* cobalt(II) telluride (No. 194), iron atom occupying a cobalt lattice site, 6.25% Fe: PBE (remark: doubtful: the average over energy may be far from the value at the Fermi level itself, and can even change the other way) D(E) averaged from about 0.4 eV below to about 0.4 eV above E_F 0.859 states/eV per atom
* TiSi3O8 (No. 156): PBEsol lattice parameter a 5.377 Å, lattice parameter c 8.968 Å, calculated density 1.924 g/cc, mean distance to the closest neighbouring atom 1.628 Å, average distance from Si to its 4 nearest neighbors 1.620 Å
* TiVFe2 (No. 123): PBEsol average volume per atom 12.0 Å³ per atom
* AgAuIn2O4(11-20) surface (No. 187), 6.6 Å film: PBEsol surface energy γ 0.90 J/m²